Computed values

MoH–MoSi2(110) adsorption system (tetragonal substrate, molybdenum/silicon surface termination) by rev-vdW-DF2 -> minimum adsorbate–surface Mo–Si distance 2.31 Å, shortest bond from adsorbate Mo to surface Mo 2.55 Å, minimum adsorbate–surface H–Mo distance 1.87 Å, adsorbate Mo–H bond length 1.96 Å